Relaxed structures from a DFT study of these cases:
- an N vacancy with added 2 F near the interface of pseudomorphic Al0.25Ga0.75N on GaN(0001)
- an N vacancy near the interface of pseudomorphic Al0.25Ga0.75N on GaN(0001)

They can include metastable forms and reference structures, such as a clean host or a free molecule. Learned potentials proposed many of the starting structures, and made any amorphous part.

A periodic cell (Al20F2Ga140N159, charge +1), relaxed in r2SCAN:
321
Lattice="12.7344 0 0 0 11.0283 0 0 0 25.7721" pbc="T T T"
N 3.18 1.839 0.666
N 6.362 1.839 0.711
N 9.543 1.836 0.662
N 12.729 1.839 0.711
N 1.585 4.594 0.713
N 4.771 4.594 0.712
N 7.95 4.595 0.709
N 11.138 4.593 0.71
N 3.179 7.354 0.713
N 6.362 7.352 0.666
N 9.543 7.354 0.708
N 12.731 7.352 0.665
N 1.589 10.107 0.708
N 4.77 10.108 0.712
N 7.955 10.107 0.712
N 11.135 10.105 0.707
Ga 1.594 0.919 1.324
Ga 4.766 0.921 1.331
Ga 7.957 0.92 1.331
Ga 11.128 0.919 1.324
Ga 3.179 3.67 1.331
Ga 6.361 3.675 1.342
Ga 9.541 3.668 1.324
Ga 12.728 3.675 1.34
Ga 1.581 6.436 1.331
Ga 4.777 6.436 1.33
Ga 7.948 6.436 1.331
Ga 11.14 6.438 1.323
Ga 3.179 9.191 1.341
Ga 6.362 9.184 1.333
Ga 9.544 9.189 1.342
Ga 12.729 9.185 1.327
N 1.59 0.914 3.281
N 4.766 0.918 3.289
N 7.95 0.917 3.288
N 11.125 0.913 3.279
N 3.175 3.672 3.293
N 6.357 3.674 3.296
N 9.534 3.669 3.279
N 12.723 3.673 3.298
N 1.582 6.435 3.293
N 4.772 6.433 3.288
N 7.948 6.433 3.289
N 11.133 6.438 3.278
N 3.177 9.191 3.295
N 6.359 9.186 3.291
N 9.541 9.188 3.296
N 12.726 9.19 3.285
Ga 3.176 1.833 3.918
Ga 6.359 1.835 3.921
Ga 9.54 1.835 3.918
Ga 12.723 1.82 3.894
Ga 1.583 4.595 3.914
Ga 4.769 4.596 3.917
Ga 7.948 4.595 3.918
Ga 11.119 4.6 3.895
Ga 3.182 7.354 3.912
Ga 6.36 7.351 3.926
Ga 9.54 7.35 3.92
Ga 12.719 7.355 3.912
Ga 1.583 10.106 3.918
Ga 4.77 10.109 3.922
Ga 7.95 10.108 3.922
Ga 11.132 10.105 3.918
N 12.719 1.804 5.846
N 11.104 4.603 5.846
N 3.174 1.831 5.88
N 6.357 1.835 5.88
N 9.537 1.834 5.875
N 1.574 4.593 5.891
N 4.766 4.596 5.88
N 7.942 4.595 5.876
N 6.356 7.35 5.885
N 9.539 7.348 5.88
N 3.185 7.359 5.871
N 12.714 7.357 5.87
N 1.582 10.105 5.88
N 4.769 10.111 5.883
N 7.949 10.106 5.881
N 11.129 10.101 5.878
Ga 12.673 3.644 6.414
Ga 1.58 0.914 6.504
Ga 4.77 0.917 6.514
Ga 7.947 0.914 6.511
Ga 11.123 0.907 6.502
Ga 3.188 3.666 6.481
Ga 6.358 3.672 6.51
Ga 9.528 3.672 6.501
Ga 4.768 6.433 6.516
Ga 7.948 6.431 6.513
Ga 11.129 6.429 6.507
Ga 1.582 6.465 6.463
Ga 3.177 9.196 6.511
Ga 6.359 9.188 6.514
Ga 9.538 9.184 6.512
Ga 12.722 9.192 6.512
N 12.648 3.625 8.348
N 1.586 6.456 8.435
N 1.583 0.922 8.471
N 4.762 0.927 8.477
N 7.944 0.912 8.471
N 11.121 0.905 8.463
N 3.163 3.681 8.48
N 6.35 3.672 8.469
N 9.522 3.667 8.457
N 4.764 6.43 8.48
N 7.949 6.432 8.472
N 11.139 6.425 8.473
N 3.175 9.197 8.472
N 6.358 9.188 8.472
N 9.54 9.182 8.473
N 12.728 9.187 8.476
Ga 1.512 4.583 8.747
Ga 3.171 1.839 9.105
Ga 6.361 1.836 9.109
Ga 9.534 1.833 9.098
Ga 12.711 1.825 9.069
Ga 4.772 4.597 9.113
Ga 7.944 4.595 9.098
Ga 11.109 4.583 9.088
Ga 9.542 7.346 9.108
Ga 12.726 7.349 9.103
Ga 3.18 7.36 9.101
Ga 6.361 7.352 9.11
Ga 1.582 10.112 9.109
Ga 4.773 10.113 9.099
Ga 7.95 10.104 9.107
Ga 11.129 10.101 9.099
F 0.766 4.68 10.503
N 12.723 1.83 11.042
N 3.189 1.845 11.07
N 6.377 1.837 11.072
N 9.54 1.835 11.058
N 4.87 4.59 11.065
N 7.963 4.614 11.054
N 11.025 4.6 11.06
N 3.211 7.418 11.059
N 6.363 7.352 11.066
N 9.551 7.355 11.066
N 12.729 7.369 11.069
N 1.587 10.135 11.073
N 4.798 10.123 11.059
N 7.956 10.105 11.066
N 11.133 10.111 11.059
Ga 1.589 0.939 11.727
Ga 4.809 0.896 11.72
Ga 7.962 0.905 11.712
Ga 11.116 0.902 11.704
Ga 12.485 3.585 11.721
Ga 6.438 3.674 11.707
Ga 9.49 3.666 11.719
Ga 4.776 6.433 11.72
Ga 7.957 6.442 11.71
Ga 11.129 6.435 11.716
Ga 3.207 9.249 11.702
Ga 6.374 9.181 11.712
Ga 9.544 9.187 11.7
Ga 12.717 9.227 11.716
F 2.392 4.987 11.847
Ga 1.614 6.721 11.831
Ga 3.528 3.522 11.881
N 0.032 3.701 13.604
N 3.193 9.207 13.649
N 9.557 9.198 13.646
N 1.636 0.945 13.678
N 4.763 0.928 13.676
N 8.001 0.937 13.67
N 11.124 0.954 13.661
N 9.564 3.644 13.675
N 6.395 3.676 13.654
N 4.806 6.449 13.679
N 1.549 6.524 13.742
N 7.934 6.452 13.669
N 11.178 6.463 13.672
N 6.375 9.152 13.67
N 12.731 9.173 13.672
N 3.267 3.581 13.779
Ga 0.017 1.846 14.295
Al 3.208 1.795 14.341
Ga 6.384 1.839 14.303
Al 9.558 1.843 14.282
Ga 1.643 4.615 14.255
Ga 4.827 4.605 14.348
Ga 7.978 4.602 14.307
Ga 11.151 4.614 14.297
Ga 3.208 7.379 14.33
Al 6.375 7.353 14.282
Ga 9.55 7.361 14.295
Al 12.712 7.384 14.32
Ga 1.595 10.112 14.301
Ga 4.793 10.105 14.305
Ga 7.965 10.111 14.295
Ga 11.141 10.125 14.297
N 3.193 1.82 16.212
N 9.559 1.842 16.17
N 0.01 1.884 16.239
N 1.575 4.582 16.218
N 11.187 4.582 16.24
N 6.374 7.354 16.172
N 9.555 7.393 16.246
N 12.727 7.364 16.197
N 7.995 10.094 16.246
N 11.116 10.101 16.247
N 6.376 1.877 16.253
N 4.827 4.585 16.281
N 7.94 4.581 16.254
N 3.197 7.396 16.268
N 1.626 10.093 16.251
N 4.753 10.091 16.253
Al 0.016 3.686 16.846
Ga 1.599 0.92 16.872
Ga 4.787 0.917 16.878
Ga 7.975 0.924 16.859
Ga 11.143 0.931 16.857
Ga 3.192 3.669 16.856
Al 6.384 3.676 16.869
Ga 9.563 3.671 16.858
Ga 1.59 6.44 16.853
Ga 4.794 6.446 16.877
Ga 7.959 6.441 16.861
Ga 11.147 6.441 16.866
Ga 0.001 9.194 16.869
Al 3.19 9.198 16.865
Ga 6.376 9.183 16.861
Al 9.556 9.195 16.852
N 0.008 3.681 18.733
N 3.187 9.196 18.749
N 9.556 9.193 18.739
N 1.625 0.94 18.817
N 4.751 0.938 18.822
N 7.999 0.94 18.81
N 11.116 0.943 18.807
N 3.188 3.641 18.808
N 9.559 3.641 18.808
N 6.376 3.676 18.751
N 1.563 6.454 18.805
N 4.814 6.457 18.822
N 7.93 6.455 18.811
N 11.177 6.453 18.813
N 0.003 9.158 18.816
N 6.372 9.153 18.812
Al 3.188 1.841 19.417
Ga 6.376 1.845 19.426
Al 9.556 1.841 19.416
Ga 0.003 1.851 19.42
Ga 1.592 4.595 19.419
Ga 4.787 4.593 19.42
Ga 7.961 4.595 19.421
Ga 11.155 4.593 19.418
Al 0.003 7.354 19.414
Ga 3.185 7.362 19.421
Al 6.373 7.355 19.422
Ga 9.554 7.363 19.42
Ga 1.6 10.109 19.426
Ga 4.776 10.106 19.426
Ga 7.97 10.108 19.418
Ga 11.139 10.111 19.419
N 3.185 1.84 21.303
N 9.553 1.84 21.301
N 0.002 7.353 21.3
N 6.37 7.354 21.306
N 0.001 1.879 21.372
N 6.37 1.877 21.376
N 1.56 4.578 21.371
N 4.81 4.577 21.373
N 7.929 4.578 21.373
N 11.178 4.577 21.371
N 3.184 7.391 21.373
N 9.553 7.392 21.372
N 1.626 10.092 21.377
N 4.744 10.09 21.377
N 7.993 10.092 21.371
N 11.11 10.093 21.372
Ga 1.599 0.926 21.977
Ga 4.77 0.924 21.978
Ga 7.968 0.924 21.977
Ga 11.137 0.925 21.976
Al 0.002 3.678 21.978
Ga 3.185 3.67 21.977
Al 6.369 3.678 21.978
Ga 9.553 3.67 21.976
Ga 1.586 6.438 21.977
Ga 4.783 6.438 21.977
Ga 7.954 6.439 21.978
Ga 11.151 6.439 21.975
Ga 0 9.184 21.976
Al 3.185 9.191 21.98
Ga 6.369 9.184 21.979
Al 9.551 9.192 21.977
N 1.625 0.94 23.931
N 4.739 0.94 23.931
N 7.992 0.939 23.93
N 11.106 0.94 23.93
N 3.181 3.637 23.931
N 9.549 3.636 23.93
N 6.365 3.677 23.868
N 12.733 3.677 23.868
N 1.555 6.453 23.931
N 4.808 6.454 23.932
N 7.922 6.454 23.93
N 11.175 6.454 23.93
N 3.182 9.19 23.869
N 6.366 9.151 23.932
N 9.548 9.191 23.866
N 12.732 9.15 23.929
Al 3.182 1.839 24.54
Ga 6.365 1.843 24.53
Al 9.548 1.838 24.537
Ga 12.732 1.843 24.53
Ga 1.586 4.594 24.531
Ga 4.777 4.593 24.531
Ga 7.952 4.594 24.529
Ga 11.144 4.593 24.529
Ga 3.182 7.357 24.532
Al 6.365 7.353 24.54
Ga 9.548 7.357 24.529
Al 12.732 7.353 24.538
Ga 1.593 10.107 24.528
Ga 4.77 10.108 24.531
Ga 7.961 10.107 24.532
Ga 11.136 10.107 24.528

A periodic cell (Al20F2Ga140N159, charge +1), relaxed in r2SCAN:
321
Lattice="12.7344 0 0 0 11.0283 0 0 0 25.7721" pbc="T T T"
N 0 1.839 0.711
N 3.186 1.836 0.666
N 6.371 1.837 0.707
N 9.552 1.836 0.664
N 1.591 4.593 0.714
N 4.779 4.592 0.711
N 7.961 4.593 0.708
N 11.146 4.593 0.712
N 0.002 7.35 0.668
N 3.184 7.352 0.711
N 6.37 7.351 0.664
N 9.552 7.353 0.711
N 1.595 10.104 0.709
N 4.776 10.104 0.709
N 7.963 10.106 0.711
N 11.143 10.106 0.712
Ga 1.597 0.917 1.324
Ga 4.775 0.917 1.325
Ga 7.967 0.919 1.33
Ga 11.137 0.919 1.329
Ga 0.001 3.674 1.343
Ga 3.186 3.668 1.329
Ga 6.372 3.672 1.335
Ga 9.552 3.667 1.328
Ga 1.588 6.435 1.332
Ga 4.783 6.437 1.325
Ga 7.956 6.434 1.33
Ga 11.149 6.435 1.33
Ga 0.001 9.183 1.332
Ga 3.185 9.188 1.342
Ga 6.37 9.182 1.331
Ga 9.552 9.188 1.344
N 1.595 0.91 3.28
N 4.784 0.91 3.28
N 7.966 0.914 3.288
N 11.142 0.914 3.287
N 0.003 3.671 3.3
N 3.189 3.668 3.291
N 6.378 3.669 3.286
N 9.554 3.668 3.286
N 1.593 6.431 3.295
N 4.782 6.437 3.282
N 7.962 6.43 3.288
N 11.147 6.433 3.288
N 0.003 9.184 3.292
N 3.187 9.186 3.297
N 6.373 9.183 3.288
N 9.554 9.185 3.298
Ga 0.003 1.825 3.91
Ga 3.19 1.819 3.901
Ga 6.374 1.831 3.914
Ga 9.555 1.833 3.923
Ga 1.596 4.591 3.916
Ga 4.792 4.597 3.896
Ga 7.966 4.591 3.917
Ga 11.14 4.595 3.911
Ga 0 7.35 3.923
Ga 3.19 7.349 3.917
Ga 6.374 7.349 3.923
Ga 9.553 7.348 3.923
Ga 1.595 10.104 3.922
Ga 4.782 10.102 3.919
Ga 7.963 10.105 3.921
Ga 11.145 10.105 3.922
N 4.807 4.601 5.847
N 0.005 1.82 5.869
N 3.195 1.804 5.851
N 6.376 1.83 5.874
N 9.557 1.832 5.881
N 1.601 4.584 5.893
N 7.969 4.591 5.876
N 11.137 4.597 5.87
N 0.002 7.35 5.886
N 3.19 7.348 5.882
N 6.374 7.345 5.881
N 9.556 7.346 5.883
N 1.597 10.103 5.883
N 4.784 10.094 5.879
N 7.964 10.103 5.88
N 11.146 10.103 5.882
Ga 3.238 3.643 6.419
Ga 1.599 0.913 6.509
Ga 4.79 0.902 6.502
Ga 7.966 0.911 6.511
Ga 11.145 0.911 6.512
Ga 6.383 3.667 6.5
Ga 9.552 3.669 6.508
Ga 12.711 3.655 6.464
Ga 1.596 6.443 6.488
Ga 4.784 6.428 6.505
Ga 7.965 6.427 6.511
Ga 11.144 6.43 6.516
Ga 0.003 9.192 6.514
Ga 3.189 9.187 6.514
Ga 6.377 9.181 6.512
Ga 9.554 9.184 6.514
N 3.266 3.629 8.352
N 12.714 3.662 8.438
N 1.601 0.923 8.477
N 4.796 0.893 8.459
N 7.969 0.908 8.47
N 11.15 0.919 8.473
N 6.383 3.663 8.464
N 9.555 3.671 8.466
N 1.593 6.413 8.492
N 4.774 6.426 8.471
N 7.964 6.427 8.471
N 11.149 6.431 8.481
N 0.006 9.191 8.471
N 3.183 9.178 8.481
N 6.377 9.174 8.47
N 9.555 9.183 8.475
Ga 1.638 4.53 8.765
Ga 0.005 1.833 9.108
Ga 3.213 1.814 9.091
Ga 6.378 1.823 9.1
Ga 9.553 1.835 9.103
Ga 4.792 4.583 9.068
Ga 7.965 4.591 9.097
Ga 11.135 4.595 9.101
Ga 3.188 7.341 9.109
Ga 6.372 7.341 9.106
Ga 9.55 7.348 9.113
Ga 12.728 7.36 9.116
Ga 1.593 10.11 9.111
Ga 4.791 10.091 9.099
Ga 7.962 10.101 9.108
Ga 11.141 10.11 9.101
F 1.912 3.725 10.493
N 4.764 4.589 11.04
N 3.265 1.71 11.061
N 6.379 1.828 11.063
N 9.539 1.847 11.062
N 12.723 1.826 11.078
N 7.935 4.602 11.056
N 11.071 4.599 11.06
N 6.353 7.327 11.063
N 9.542 7.347 11.072
N 3.174 7.355 11.075
N 12.675 7.468 11.064
N 1.586 10.117 11.074
N 4.809 10.068 11.057
N 7.951 10.102 11.068
N 11.105 10.141 11.059
Ga 4.839 0.847 11.722
Ga 1.607 0.92 11.717
Ga 7.964 0.909 11.71
Ga 11.105 0.917 11.72
Ga 3.386 3.487 11.73
Ga 6.379 3.667 11.691
Ga 9.491 3.677 11.71
F 0.889 5.114 11.732
Ga 4.764 6.423 11.723
Ga 7.95 6.431 11.711
Ga 11.14 6.445 11.721
Ga 3.205 9.23 11.704
Ga 6.382 9.157 11.714
Ga 9.539 9.185 11.701
Ga 12.685 9.28 11.72
Ga 12.493 3.572 11.802
Ga 1.541 6.834 11.875
N 3.15 3.649 13.627
N 6.345 3.681 13.637
N 3.187 9.21 13.649
N 9.543 9.192 13.647
N 1.613 0.943 13.673
N 4.746 0.941 13.675
N 7.983 0.939 13.669
N 11.095 0.943 13.676
N 9.528 3.647 13.67
N 12.688 3.647 13.701
N 4.797 6.457 13.675
N 7.922 6.452 13.669
N 11.177 6.457 13.68
N 6.364 9.154 13.673
N 12.718 9.183 13.679
N 1.569 6.552 13.769
Al 3.172 1.832 14.283
Ga 6.365 1.844 14.296
Al 9.537 1.845 14.285
Ga 12.721 1.816 14.329
Ga 1.554 4.632 14.255
Ga 4.763 4.607 14.295
Ga 7.939 4.601 14.297
Ga 11.107 4.608 14.323
Ga 3.213 7.393 14.349
Al 6.367 7.355 14.283
Ga 9.541 7.357 14.295
Al 12.703 7.394 14.332
Ga 1.588 10.117 14.303
Ga 4.781 10.117 14.306
Ga 7.953 10.112 14.295
Ga 11.121 10.121 14.307
N 3.176 1.849 16.166
N 9.542 1.846 16.174
N 6.362 1.881 16.245
N 1.55 4.59 16.217
N 4.792 4.582 16.239
N 7.915 4.583 16.246
N 6.36 7.356 16.172
N 9.541 7.394 16.247
N 12.714 7.37 16.206
N 7.983 10.097 16.247
N 12.727 1.871 16.267
N 11.157 4.587 16.262
N 3.191 7.403 16.281
N 1.619 10.098 16.253
N 4.74 10.1 16.253
N 11.101 10.1 16.255
Al 12.727 3.684 16.847
Ga 1.595 0.928 16.866
Ga 4.765 0.933 16.857
Ga 7.958 0.927 16.858
Ga 11.123 0.929 16.869
Ga 3.166 3.68 16.851
Al 6.356 3.681 16.852
Ga 9.535 3.673 16.865
Ga 1.578 6.447 16.856
Ga 4.783 6.441 16.869
Ga 7.945 6.442 16.858
Ga 11.132 6.446 16.875
Al 3.181 9.205 16.871
Ga 6.362 9.187 16.86
Al 9.541 9.195 16.856
Ga 12.725 9.201 16.874
N 6.359 3.681 18.738
N 12.73 3.683 18.735
N 9.545 9.194 18.742
N 1.622 0.944 18.814
N 4.737 0.945 18.807
N 7.986 0.942 18.809
N 11.102 0.944 18.816
N 3.175 3.645 18.802
N 9.542 3.642 18.813
N 1.554 6.457 18.808
N 4.806 6.454 18.815
N 7.92 6.456 18.809
N 11.167 6.458 18.82
N 3.178 9.199 18.752
N 6.362 9.156 18.81
N 12.729 9.162 18.82
Al 3.179 1.845 19.416
Al 9.543 1.843 19.419
Ga 6.362 1.85 19.417
Ga 12.729 1.852 19.417
Ga 1.579 4.598 19.419
Ga 4.774 4.594 19.419
Ga 7.945 4.597 19.419
Ga 11.143 4.595 19.419
Ga 3.179 7.363 19.418
Al 6.364 7.356 19.419
Ga 9.543 7.364 19.423
Al 12.73 7.358 19.418
Ga 1.593 10.114 19.427
Ga 4.767 10.113 19.421
Ga 7.96 10.11 19.419
Ga 11.129 10.111 19.424
N 3.181 1.842 21.301
N 9.547 1.841 21.304
N 6.364 7.355 21.303
N 12.732 7.355 21.303
N 6.364 1.879 21.37
N 12.732 1.88 21.371
N 1.556 4.579 21.371
N 4.804 4.578 21.371
N 7.922 4.579 21.372
N 11.172 4.578 21.372
N 3.181 7.392 21.372
N 9.547 7.393 21.375
N 1.622 10.094 21.377
N 4.74 10.094 21.373
N 7.989 10.093 21.371
N 11.106 10.093 21.375
Ga 1.596 0.927 21.977
Ga 4.766 0.926 21.976
Ga 7.962 0.925 21.976
Ga 11.133 0.926 21.977
Ga 3.18 3.671 21.978
Al 6.364 3.678 21.977
Ga 9.547 3.671 21.976
Al 12.731 3.679 21.978
Ga 1.582 6.439 21.977
Ga 4.779 6.439 21.976
Ga 7.949 6.439 21.977
Ga 11.147 6.439 21.977
Al 3.182 9.193 21.977
Ga 6.365 9.185 21.977
Al 9.547 9.193 21.979
Ga 12.731 9.185 21.978
N 1.626 0.94 23.931
N 4.74 0.939 23.93
N 7.993 0.939 23.929
N 11.107 0.939 23.93
N 3.182 3.637 23.931
N 9.55 3.636 23.93
N -0.001 3.677 23.868
N 6.366 3.676 23.867
N 1.556 6.453 23.931
N 4.809 6.454 23.93
N 7.924 6.454 23.93
N 11.177 6.454 23.931
N 12.733 9.15 23.931
N 3.183 9.19 23.867
N 6.367 9.15 23.93
N 9.55 9.191 23.869
Ga -0.001 1.843 24.531
Al 3.183 1.838 24.54
Ga 6.367 1.842 24.528
Al 9.55 1.838 24.538
Ga 1.587 4.593 24.532
Ga 4.779 4.593 24.53
Ga 7.955 4.594 24.529
Ga 11.146 4.593 24.531
Al -0.001 7.352 24.541
Ga 3.183 7.357 24.53
Al 6.367 7.353 24.538
Ga 9.55 7.357 24.531
Ga 1.595 10.106 24.529
Ga 4.771 10.106 24.529
Ga 7.962 10.107 24.531
Ga 11.138 10.107 24.531

A periodic cell (Al20F2Ga140N159, charge +2, net moment 1 μB), relaxed in r2SCAN:
321
Lattice="12.7344 0 0 0 11.0283 0 0 0 25.7721" pbc="T T T"
N 3.181 1.834 0.663
N 6.363 1.835 0.706
N 9.545 1.832 0.659
N 12.729 1.835 0.707
N 1.586 4.59 0.71
N 4.772 4.59 0.709
N 7.951 4.591 0.704
N 11.139 4.59 0.707
N 3.179 7.35 0.71
N 6.363 7.348 0.663
N 12.732 7.348 0.663
N 9.545 7.35 0.705
N 1.589 10.102 0.705
N 4.769 10.103 0.708
N 7.955 10.104 0.708
N 11.136 10.101 0.705
Ga 1.596 0.914 1.322
Ga 4.769 0.916 1.327
Ga 7.96 0.916 1.328
Ga 11.131 0.914 1.322
Ga 3.181 3.665 1.329
Ga 6.365 3.67 1.337
Ga 9.544 3.663 1.321
Ga 12.731 3.671 1.338
Ga 1.584 6.432 1.33
Ga 4.779 6.433 1.328
Ga 7.951 6.431 1.328
Ga 11.144 6.435 1.323
Ga 3.181 9.186 1.342
Ga 6.364 9.179 1.33
Ga 9.547 9.185 1.34
Ga 12.732 9.18 1.328
N 1.588 0.908 3.276
N 4.768 0.912 3.283
N 7.95 0.913 3.284
N 11.126 0.908 3.276
N 3.176 3.667 3.289
N 6.359 3.668 3.289
N 9.535 3.664 3.274
N 12.724 3.668 3.294
N 1.582 6.429 3.29
N 4.77 6.431 3.285
N 7.948 6.428 3.285
N 11.135 6.435 3.277
N 3.176 9.184 3.295
N 6.359 9.181 3.287
N 9.54 9.183 3.291
N 12.726 9.183 3.285
Ga 3.174 1.824 3.915
Ga 6.357 1.83 3.922
Ga 9.538 1.83 3.92
Ga 12.721 1.816 3.898
Ga 1.582 4.59 3.917
Ga 4.77 4.593 3.914
Ga 7.947 4.59 3.919
Ga 11.117 4.595 3.897
Ga 3.177 7.347 3.922
Ga 6.358 7.347 3.928
Ga 9.538 7.346 3.922
Ga 12.721 7.348 3.922
Ga 1.581 10.102 3.924
Ga 4.768 10.103 3.925
Ga 7.947 10.104 3.924
Ga 11.131 10.1 3.921
N 12.719 1.801 5.845
N 11.105 4.599 5.842
N 3.175 1.818 5.868
N 6.357 1.83 5.876
N 9.538 1.828 5.872
N 1.578 4.582 5.888
N 4.776 4.595 5.867
N 7.945 4.589 5.872
N 3.178 7.348 5.881
N 6.357 7.345 5.881
N 9.539 7.343 5.876
N 12.723 7.346 5.879
N 1.582 10.101 5.88
N 4.769 10.102 5.88
N 7.949 10.101 5.877
N 11.131 10.092 5.876
Ga 12.676 3.64 6.42
Ga 1.58 0.911 6.514
Ga 4.771 0.909 6.517
Ga 7.948 0.909 6.516
Ga 11.125 0.9 6.507
Ga 3.203 3.653 6.469
Ga 6.363 3.667 6.513
Ga 9.532 3.666 6.505
Ga 1.584 6.442 6.491
Ga 4.77 6.428 6.521
Ga 7.95 6.425 6.516
Ga 11.13 6.426 6.509
Ga 3.177 9.189 6.518
Ga 6.361 9.182 6.519
Ga 9.538 9.178 6.516
Ga 12.725 9.185 6.519
N 12.645 3.626 8.349
N 3.197 3.661 8.433
N 1.579 0.921 8.475
N 4.763 0.918 8.471
N 7.944 0.907 8.468
N 11.118 0.892 8.458
N 6.358 3.668 8.466
N 9.53 3.662 8.459
N 1.586 6.413 8.486
N 4.764 6.429 8.479
N 7.95 6.425 8.469
N 11.139 6.425 8.469
N 3.173 9.188 8.472
N 6.359 9.182 8.471
N 9.537 9.172 8.47
N 12.731 9.177 8.477
Ga 1.539 4.531 8.763
Ga 3.174 1.835 9.11
Ga 6.36 1.831 9.11
Ga 9.535 1.823 9.102
Ga 12.701 1.812 9.096
Ga 4.775 4.592 9.105
Ga 7.95 4.589 9.101
Ga 11.118 4.582 9.072
Ga 6.363 7.347 9.115
Ga 9.541 7.338 9.113
Ga 12.726 7.341 9.111
Ga 3.184 7.356 9.121
Ga 1.583 10.108 9.115
Ga 4.774 10.109 9.105
Ga 7.949 10.099 9.113
Ga 11.125 10.089 9.103
F 1.263 3.766 10.494
N 11.141 4.589 11.039
N 12.656 1.713 11.064
N 3.191 1.829 11.073
N 6.376 1.842 11.067
N 9.537 1.829 11.057
N 4.839 4.595 11.059
N 7.984 4.601 11.055
N 6.372 7.347 11.066
N 9.562 7.325 11.068
N 0.008 7.353 11.07
N 3.236 7.456 11.068
N 1.589 10.117 11.074
N 4.812 10.137 11.058
N 7.959 10.1 11.067
N 11.113 10.068 11.057
Ga 11.077 0.849 11.723
Ga 1.578 0.92 11.722
Ga 4.806 0.913 11.723
Ga 7.955 0.907 11.713
Ga 12.528 3.493 11.723
Ga 6.425 3.676 11.702
Ga 9.535 3.664 11.705
Ga 4.777 6.441 11.723
Ga 7.962 6.43 11.714
Ga 11.153 6.423 11.727
Ga 6.376 9.181 11.716
Ga 9.534 9.159 11.706
Ga 12.71 9.226 11.719
Ga 3.227 9.276 11.71
Ga 3.431 3.564 11.825
F 2.303 5.101 11.79
Ga 1.636 6.824 11.881
N 0.034 3.688 13.603
N 6.388 3.681 13.647
N 9.551 9.189 13.649
N 1.631 0.943 13.675
N 4.759 0.939 13.677
N 7.995 0.938 13.669
N 11.11 0.941 13.675
N 3.235 3.607 13.734
N 9.571 3.645 13.661
N 4.804 6.454 13.679
N 7.933 6.45 13.669
N 11.182 6.459 13.677
N 3.195 9.216 13.655
N 6.372 9.154 13.672
N 12.727 9.174 13.675
N 1.552 6.552 13.775
Ga 0.01 1.833 14.299
Al 3.198 1.814 14.32
Ga 6.379 1.844 14.301
Al 9.552 1.842 14.282
Ga 1.629 4.631 14.255
Ga 4.812 4.605 14.328
Ga 7.977 4.599 14.298
Ga 11.156 4.607 14.295
Ga 3.218 7.393 14.347
Al 6.374 7.354 14.283
Ga 9.548 7.354 14.299
Al 12.706 7.392 14.338
Ga 1.594 10.115 14.304
Ga 4.793 10.117 14.308
Ga 7.962 10.111 14.296
Ga 11.133 10.117 14.307
N 3.189 1.831 16.197
N 9.553 1.845 16.171
N 0.005 1.883 16.242
N 1.569 4.588 16.218
N 7.938 4.58 16.248
N 11.185 4.581 16.239
N 6.373 7.355 16.173
N 9.553 7.391 16.249
N 12.721 7.368 16.21
N 7.993 10.095 16.248
N 6.373 1.879 16.251
N 4.82 4.585 16.267
N 3.199 7.402 16.281
N 1.624 10.095 16.254
N 4.752 10.097 16.256
N 11.112 10.099 16.254
Al 0.013 3.686 16.844
Ga 1.599 0.925 16.866
Ga 4.781 0.925 16.869
Ga 7.97 0.925 16.856
Ga 11.137 0.932 16.856
Ga 3.187 3.674 16.851
Al 6.379 3.678 16.86
Ga 9.559 3.672 16.855
Ga 1.587 6.445 16.853
Ga 4.795 6.444 16.874
Ga 7.956 6.44 16.858
Ga 11.143 6.439 16.868
Al 3.189 9.204 16.868
Ga 6.374 9.185 16.86
Al 9.552 9.194 16.854
Ga 12.733 9.198 16.875
N 0.006 3.681 18.733
N 6.373 3.678 18.746
N 9.553 9.192 18.742
N 1.624 0.942 18.815
N 4.748 0.941 18.818
N 7.996 0.94 18.81
N 11.113 0.943 18.808
N 3.185 3.643 18.806
N 9.556 3.641 18.807
N 1.561 6.455 18.808
N 4.813 6.455 18.822
N 7.928 6.454 18.811
N 11.174 6.452 18.816
N 0.001 9.159 18.822
N 3.185 9.198 18.753
N 6.37 9.154 18.813
Al 3.186 1.842 19.412
Ga 6.372 1.847 19.418
Al 9.553 1.841 19.411
Ga 0.001 1.851 19.414
Ga 1.59 4.596 19.414
Ga 4.784 4.593 19.415
Ga 7.958 4.595 19.415
Ga 11.153 4.592 19.415
Al 0.001 7.354 19.413
Ga 3.184 7.362 19.416
Al 6.371 7.355 19.418
Ga 9.551 7.361 19.417
Ga 1.598 10.112 19.424
Ga 4.774 10.109 19.42
Ga 7.967 10.108 19.414
Ga 11.136 10.111 19.417
N 3.184 1.839 21.301
N 9.551 1.839 21.3
N 0.001 7.352 21.302
N 6.369 7.353 21.305
N 0 1.878 21.371
N 6.369 1.876 21.373
N 1.56 4.577 21.371
N 4.809 4.576 21.372
N 7.928 4.577 21.372
N 11.177 4.576 21.371
N 3.183 7.39 21.373
N 9.551 7.39 21.373
N 1.625 10.092 21.378
N 4.744 10.091 21.375
N 7.992 10.091 21.371
N 11.109 10.092 21.373
Ga 1.599 0.925 21.971
Ga 4.769 0.923 21.971
Ga 7.966 0.922 21.969
Ga 11.137 0.924 21.97
Al 0.001 3.677 21.972
Ga 3.184 3.669 21.97
Al 6.368 3.676 21.971
Ga 9.552 3.669 21.969
Ga 1.586 6.437 21.971
Ga 4.782 6.437 21.97
Ga 7.954 6.437 21.971
Ga 11.15 6.437 21.969
Ga -0.001 9.183 21.97
Al 3.185 9.19 21.973
Ga 6.369 9.183 21.972
Al 9.55 9.191 21.971
N 1.623 0.938 23.93
N 4.737 0.937 23.929
N 7.99 0.937 23.927
N 11.105 0.937 23.928
N 3.18 3.635 23.929
N 9.547 3.634 23.928
N 6.363 3.674 23.866
N 12.732 3.675 23.867
N 1.554 6.451 23.929
N 4.806 6.451 23.929
N 7.921 6.451 23.929
N 11.174 6.451 23.928
N 6.364 9.149 23.93
N 12.73 9.148 23.928
N 3.181 9.188 23.867
N 9.547 9.189 23.866
Al 3.18 1.836 24.533
Ga 6.363 1.84 24.522
Al 9.546 1.835 24.531
Ga 12.73 1.84 24.523
Ga 1.585 4.592 24.525
Ga 4.774 4.591 24.524
Ga 7.951 4.592 24.522
Ga 11.142 4.591 24.523
Ga 3.179 7.354 24.525
Al 6.363 7.35 24.534
Ga 9.546 7.354 24.522
Al 12.731 7.35 24.533
Ga 1.591 10.104 24.522
Ga 4.768 10.105 24.524
Ga 7.958 10.105 24.524
Ga 11.135 10.104 24.522
